Task: estimate the r2SCAN+SOC result for GaNiPdPt (space group F-43m).
Answer: Ni orbital moment for magnetization along [1 −1 1] 0.046 μ_B and Ni orbital moment for magnetization along [110] 0.042 μ_B

Q: What does r2SCAN+SOC give for stannite Cu2MnS4Sn (space group I-42m)?
A: The Mn orbital moment for magnetization along [0 0.31 1] is 0.004 μ_B and the manganese orbital moment m_orb for S ∥ a is 0.004 μ_B.

Task: estimate the r2SCAN+SOC result for AlMn2 (space group I4/mmm).
Answer: orbital moment of Mn for c-axis magnetisation 0.016 μ_B and manganese orbital moment m_orb for S ∥ a 0.011 μ_B

Task: estimate the r2SCAN+SOC result for Hf2VNi9 (space group P4/mmm).
Answer: vanadium orbital moment m_orb for S ∥ a -0.001 μ_B

Task: estimate the r2SCAN+SOC result for MgFeF5 (space group P21/c).
Answer: orbital moment μL of Fe for b-axis magnetisation 0.011 μ_B and Fe orbital moment for magnetization along [1 0 0.13] 0.011 μ_B

Q: What does r2SCAN+SOC give for Co3Ga4Ir (space group I4/mmm)?
A: The orbital moment of Ir for c-axis magnetisation is -0.010 μ_B and the iridium orbital moment m_orb for S ∥ a is 0.000 μ_B.

Q: What does r2SCAN+SOC give for CrP2Ru3 (space group Pmc2_1)?
A: The chromium orbital moment m_orb for S ∥ a is 0.018 μ_B and the orbital moment μL of Cr for b-axis magnetisation is 0.007 μ_B.

Task: estimate the r2SCAN+SOC result for GaIr2Mn (space group P4/mmm).
Answer: orbital moment μL of Ir for b-axis magnetisation -0.020 μ_B, orbital moment μL of Mn for b-axis magnetisation 0.066 μ_B, orbital moment of Ir for c-axis magnetisation -0.028 μ_B and orbital moment of Mn for c-axis magnetisation 0.066 μ_B

Task: estimate the r2SCAN+SOC result for C12H12Br2MnN4O2 (space group C2/c).
Answer: Mn orbital moment for magnetization along [−0.77 −0.03 1] 0.010 μ_B and Mn orbital moment for magnetization along [−0.05 1 0] 0.005 μ_B

Task: estimate the r2SCAN+SOC result for YMn2Ga4 (space group I4/mmm).
Answer: orbital moment of Mn for c-axis magnetisation 0.009 μ_B and manganese orbital moment m_orb for S ∥ a 0.013 μ_B

Task: estimate the r2SCAN+SOC result for Mn2MoP (space group Cmcm).
Answer: manganese orbital moment m_orb for S ∥ a 0.026 μ_B and orbital moment of Mn for c-axis magnetisation 0.023 μ_B

Q: What does r2SCAN+SOC give for Nb2VFe3 (space group P63/mmc)?
A: The orbital moment of Fe for c-axis magnetisation is 0.039 μ_B and the iron orbital moment m_orb for S ∥ a is 0.041 μ_B.

Task: estimate the r2SCAN+SOC result for Co2Ni5Pd2 (space group C2/m).
Answer: Co orbital moment for magnetization along [201] 0.089 μ_B, Pd orbital moment for magnetization along [201] 0.022 μ_B and orbital moment μL of Pd for b-axis magnetisation 0.026 μ_B

Task: estimate the r2SCAN+SOC result for Co4Ni15Pd (space group P4/mmm).
Answer: orbital moment of Pd for c-axis magnetisation 0.025 μ_B and palladium orbital moment m_orb for S ∥ a 0.023 μ_B

Task: estimate the r2SCAN+SOC result for Br6MnRbTl (space group P-31c).
Answer: orbital moment of Br for c-axis magnetisation 0.011 μ_B and Br orbital moment for magnetization along [1 −1 0] 0.015 μ_B

Task: estimate the r2SCAN+SOC result for ThFe4Al8 (space group I4/mmm).
Answer: orbital moment of Fe for c-axis magnetisation 0.076 μ_B and iron orbital moment m_orb for S ∥ a 0.058 μ_B